At the RPBE at r2SCAN's lattice level, nitrogen on the oxygen site in cuprite copper(I) oxide (charge -1, Td symmetry) shows a mean separation of the defect's nitrogen atom from 4 neighbouring copper atoms of 1.803 Å.